Simulation summary

Q: What does hybrid DFT (HSE06) give for a V(Ga)^0 center in Hf6PdGa2 (P-62m) (27-atom supercell, referenced to the pure elements) (remark: doubtful: it includes the strain energy of another functional's geometry)?
A: The formation enthalpy is 3.49 eV.

Q: What does hybrid DFT (HSE06) give for Tl6AsPO8 (P3)?
A: The calculated electronic band gap is 3.52 eV.

Task: estimate the DFT (r2SCAN) result for the (100) surface of Al2BP2As (I-4m2) (9.1 Å film).
Answer: conduction band minimum below the vacuum level 5.03 eV

Task: estimate the DFT (r2SCAN) result for YFeGe2 (R-3m) (remark: not the ground state; doubtful).
Answer: formation energy per atom -0.44 eV/atom